First-principles data

When the (110) surface of Mg4Pt2Ga3 (space group C2/m) (8.1 Å film) is calculated with PBEsol, the surface energy γ is 1.3 J m-2.
When the (11-20) CuSr2O2Br surface (space group #166) (8.0 Å film) is calculated with SG4 (remark: doubtful: it includes the strain energy of another functional's geometry), the surface energy γ is 0.6 J m-2.
When the (10-10) Rh3Y2Mg surface (space group #164) (8.1 Å film) is calculated with HISS (remark: doubtful: it includes the strain energy of another functional's geometry), the surface energy γ is 1.6 J m-2.
When the (10-10) surface of Hf3Rh2NiGa3 (space group P-62m) (12.3 Å film) is calculated with HSE06 (remark: doubtful: it includes the strain energy of another functional's geometry), the surface energy γ is 2.2 J m-2.
We ran WC on the (010) Ag2Te3S surface (space group #9) (18.1 Å film) (remark: doubtful: it includes the strain energy of another functional's geometry) and found that its surface energy γ is 0.4 J m-2.
We ran HSE06 on the (110) CuY2Ca surface (space group #123) (9.9 Å film) (remark: doubtful: it includes the strain energy of another functional's geometry) and found that its surface energy γ is 0.8 J m-2.
We ran r2SCAN on the (100) KNOF2 surface (space group #62) (6.9 Å film) and found that its surface energy γ is 0.2 J m-2.
When the (001) Ni2Mo surface (space group #63) (10.4 Å film) is calculated with MS1 (remark: doubtful: it includes the strain energy of another functional's geometry), the surface energy γ is 2.5 J m-2.
We ran mBEEF on the (100) surface of Rb2HgGeSe4 (space group I-4) (11.6 Å film) (remark: doubtful: it includes the strain energy of another functional's geometry) and found that its surface energy γ is 0.2 J m-2.
When the (101) Al4NiLa2Ge2 surface (space group #139) (4.1 Å film) is calculated with r2SCAN, the surface energy γ is 1.3 J m-2.
We ran rev-vdW-DF2 on the (100) CuYSb2 surface (space group #129) (8.5 Å film) (remark: doubtful: it includes the strain energy of another functional's geometry) and found that its surface energy γ is 1.0 J m-2.
When the (110) Hf4C3N surface (space group #123) (4.6 Å film) is calculated with r2SCAN, the surface energy γ is 2.0 J m-2.
We ran SevenNet-0 (machine-learned potential) on the (11-20) BiInAuNi3 surface (space group #156) (8.8 Å film) and found that its surface energy γ is 0.6 J m-2.
When the (10-10) CoW surface (space group #194) (12.4 Å film) is calculated with r2SCAN, the surface energy γ is 3.4 J m-2.
We ran MS-PBEl on the (10-10) InPd4Sc2Y surface (space group #166) (4.0 Å film) (remark: doubtful: it includes the strain energy of another functional's geometry) and found that its surface energy γ is 1.3 J m-2.
We ran PBEsol on the (010) HgMgS2 surface (space group #8) (3.8 Å film) and found that its surface energy γ is 0.3 J m-2.
When the (10-11) Y4La surface (space group #166) (9.2 Å film) is calculated with r2SCAN+SOC (remark: doubtful: it includes the strain energy of another functional's geometry), the surface energy γ is 1.1 J m-2.
When the (010) Ni4GeSi3 surface (space group #31) (10.4 Å film) is calculated with HSE06 (remark: doubtful: it includes the strain energy of another functional's geometry), the surface energy γ is 2.3 J m-2.
We ran r2SCAN+SOC on the (101) platinum silicide surface (space group #140) (8.0 Å film) (remark: doubtful: it includes the strain energy of another functional's geometry) and found that its surface energy γ is 1.5 J m-2.
We ran PET-OMat-S (machine-learned potential) on the (001) Al2NiSr surface (space group #63) (10.7 Å film) and found that its surface energy γ is 1.1 J m-2.
We ran OFR2 on the (101) ZnIr3V2 surface (space group #123) (10.7 Å film) (remark: doubtful: it includes the strain energy of another functional's geometry) and found that its surface energy γ is 2.6 J m-2.
We ran HSE12s on the (101) WTi4Ge3 surface (space group #140) (11.3 Å film) (remark: doubtful: it includes the strain energy of another functional's geometry) and found that its surface energy γ is 2.1 J m-2.
When the (11-20) CuNaBrI surface (space group #156) (8.7 Å film) is calculated with HISS (remark: doubtful: it includes the strain energy of another functional's geometry), the surface energy γ is 0.1 J m-2.
We ran HISS on the (010) In2HgCu2S5 surface (space group #8) (5.9 Å film) (remark: doubtful: it includes the strain energy of another functional's geometry) and found that its surface energy γ is 0.6 J m-2.
When the (11-20) GaInAg2Ca4 surface (space group #166) (5.2 Å film) is calculated with r2SCAN, the surface energy γ is 0.7 J m-2.
When the (100) surface of Cs3AuGe4 (space group Pmmn) (10.7 Å film) is calculated with HSE06, the surface energy γ is 0.3 J m-2.
We ran HSEsol on the (101) AlAu8 surface (space group #139) (14.4 Å film) (remark: doubtful: it includes the strain energy of another functional's geometry) and found that its surface energy γ is 1.2 J m-2.
When the (110) Zr5C2N3 surface (space group #139) (4.6 Å film) is calculated with PBEsol, the surface energy γ is 1.8 J m-2.
When the (110) surface of CaLaS2 (space group P4/mmm) (11.5 Å film) is calculated with HISS+SOC (remark: doubtful: it includes the strain energy of another functional's geometry), the surface energy γ is 0.6 J m-2.
We ran r2SCAN on the (001) TiRbSe2 surface (space group #15) (8.3 Å film) and found that its surface energy γ is 0.6 J m-2.
When the (110) Zn4Pt5Fe surface (space group #123) (7.9 Å film) is calculated with r2SCAN+rVV10, the surface energy γ is 2.2 J m-2.
When the (010) surface of YWN3 (space group C2/m) (5.3 Å film) is calculated with r2SCAN, the surface energy γ is 1.6 J m-2.